Task: estimate the HSE06+D3(BJ) result for an isolated sheet of TaHfS₃Se in Pm (1 monolayer).
Answer: computed energy band gap 0.00 eV

Q: What does vdW-DF-C09 give for Hf$_2$Nb$_3$TiC$_6$(100) in C2/m (9.5 Å film)?
A: The computed energy band gap is 0.00 eV.

Q: What does HSE06 hybrid DFT give for Cd$_3$SnS$_2$Se$_2$ in Pmm2?
A: The computed energy band gap is 0.00 eV.

Task: estimate the HSE06 hybrid DFT result for Ni$_5$Ge(100) in Cmmm (5.3 Å film).
Answer: computed energy band gap 0.00 eV